Computed values

glassy InGaZnO₄, O atom (bonded to 1 In and 2 Ga; 3.40 Å from the defect) at interstitial H (charge +1; as a hydroxyl; nearest metals Ga at 2.4 Å, Ga at 2.7 Å, Zn at 2.7 Å, Ga at 2.8 Å and Ga at 3.2 Å); LAK on r²SCAN geometries (remark: such values missed their lab check; a learned potential made the glass; includes a lasting rearrangement of the glass); ¹⁷O quadrupolar coupling constant C_Q: 4.94 MHz